First-principles data

## the reaction Ru(tmm)(CO)3* → Ru(CH2C(CH)CH2)(CO)3* + H* on Al-terminated RuAl(100) precovered with 16.1 H per nm², 1.61 nm² cell, tmm: trimethylenemethane
harmonic transition-state theory on rev-vdW-DF2 results
remark: this method missed its lab check on clean surfaces' barriers; may be too fast, as any rise to the separated fragments isn't counted
base-10 logarithm of the forward reaction rate constant in s⁻¹ at 200 °C: 1.5
base-10 logarithm of the forward reaction rate constant in s⁻¹ at 300 °C: 3.6
base-10 logarithm of the forward reaction rate constant in s⁻¹ at 400 °C: 5.1

## the reaction Rh(hfac)* + O* → Rh(CF3C(O)CC(CF3)O)* + OH* on Rh(100), hfac: hexafluoroacetylacetonate
harmonic transition-state theory on optB88-vdW//rev-vdW-DF2 results
remark: the same calculation in rev-vdW-DF2 missed its lab check on barriers; a bond is so stretched that an adsorbate may be little more than its pieces; the barrier may be too low, as DFT didn't follow the whole path
log10 of the forward rate coefficient in s⁻¹ per surface site at 200 °C, for unit coverages of the reactants: 0.1
log10 of the forward rate coefficient in s⁻¹ per surface site at 300 °C, for unit coverages of the reactants: 2.3
log10 of the forward rate coefficient in s⁻¹ per surface site at 400 °C, for unit coverages of the reactants: 3.8

## reaction Ru(CH2CHCHCH2)(PhEt)* → Ru(PhEt)* + CH2CHCHCH2* on Ru(10-15) precovered with 5.9 O per nm², 1.69 nm² cell, PhEt: ethylbenzene
harmonic transition-state theory on rev-vdW-DF2 results
remark: this method missed its lab check on clean surfaces' barriers; the layer rearranges into a higher form than its reference, and a lower one may exist; the search may have missed a lower arrangement of the layer; may be too fast, as any rise to the separated fragments isn't counted
base-10 logarithm of the forward reaction rate constant in s⁻¹ at 200 °C: 12.3
base-10 logarithm of the forward reaction rate constant in s⁻¹ at 300 °C: 12.4
base-10 logarithm of the forward reaction rate constant in s⁻¹ at 400 °C: 12.5
log10 of the reactive sticking coefficient at 300 °C, neglecting site blocking by the layer: 0.0

## elementary step CH₂CH* → CH₂C* + H* on the Si-terminated (210) surface of HfSi (cell with b < c < a)
harmonic transition-state theory on optB88-vdW//rev-vdW-DF2 results
remark: the same calculation in rev-vdW-DF2 missed its lab check on barriers
base-10 logarithm of the forward reaction rate constant in s⁻¹ at 200 °C: 5.2
base-10 logarithm of the forward reaction rate constant in s⁻¹ at 300 °C: 6.6
base-10 logarithm of the forward reaction rate constant in s⁻¹ at 400 °C: 7.6
300 °C reverse rate constant per site at unit coverages, log10(k/s⁻¹): 7.5

## the reaction Si3H8* → SiH3SiHSiH3* + H* on Si-terminated tetragonal MoSi2(112) precovered with 4.0 N(CH3)2 per nm², 1.24 nm² cell
harmonic transition-state theory on optB88-vdW//rev-vdW-DF2 results
remark: the same calculation in rev-vdW-DF2 missed its lab check on clean surfaces' barriers
base-10 logarithm of the forward reaction rate constant in s⁻¹ at 200 °C: -1.2
base-10 logarithm of the forward reaction rate constant in s⁻¹ at 300 °C: 1.0
base-10 logarithm of the forward reaction rate constant in s⁻¹ at 400 °C: 2.5
300 °C reverse rate constant per site at unit coverages, log10(k/s⁻¹): 2.6
log10 of the reactive sticking coefficient at 300 °C, neglecting site blocking by the layer: -10.8

## scission of surface-bound Hf(NH₂)(HI)I₃ into surface-bound Hf(NH₂)I₃ and HI on the Hf/N termination of HfN(100)
harmonic transition-state theory on r2SCAN+rVV10//rev-vdW-DF2 results
remark: the same calculation in rev-vdW-DF2 missed its lab check on barriers; freeing the products takes more than this barrier; only an estimate, as no saddle converged; a reactant or product has no intact minimum
base-10 logarithm of the forward reaction rate constant in s⁻¹ at 200 °C: 10.4
base-10 logarithm of the forward reaction rate constant in s⁻¹ at 300 °C: 10.7
base-10 logarithm of the forward reaction rate constant in s⁻¹ at 400 °C: 11.0

## CH₃CH(CH₂)N(ads) → CH₃CH(CH)N(ads) + H(ads) on CoSi₂(110) with mixed Co/Si termination
harmonic transition-state theory on r2SCAN+rVV10//rev-vdW-DF2 results
remark: the same calculation in rev-vdW-DF2 missed its lab check on barriers
base-10 logarithm of the forward reaction rate constant in s⁻¹ at 200 °C: 9.1
base-10 logarithm of the forward reaction rate constant in s⁻¹ at 300 °C: 9.8
base-10 logarithm of the forward reaction rate constant in s⁻¹ at 400 °C: 10.3
300 °C reverse rate constant per site at unit coverages, log10(k/s⁻¹): 9.4

## CH₃NCH₂(a) → CH₃NCH(a) + H(a) on the Al-terminated (100) face of NiAl
harmonic transition-state theory on r2SCAN+rVV10//rev-vdW-DF2 results
remark: the same calculation in rev-vdW-DF2 missed its lab check on barriers
base-10 logarithm of the forward reaction rate constant in s⁻¹ at 200 °C: 7.8
base-10 logarithm of the forward reaction rate constant in s⁻¹ at 300 °C: 8.9
base-10 logarithm of the forward reaction rate constant in s⁻¹ at 400 °C: 9.6
300 °C reverse rate constant per site at unit coverages, log10(k/s⁻¹): 5.2
log10 γ at 300 °C, γ = reaction probability per gas-surface collision: 0.0